DFT results

crystal; system; theory; remark; energy required to desorb the volatile reaction product [eV]
α-quartz SiO2(0001) slab terminated with 9.7 fluorine atoms per nm²; "etch step (*O)SiF3 + *Si-F → *O-*Si + SiF4(g) (SiF4 leaving, with a neighbour's F; once the site has reacted with 1 HF), 1.44 nm² cell"; r2SCAN+rVV10; "this method missed its lab check on desorption; a better way to the gas may need less"; 0.43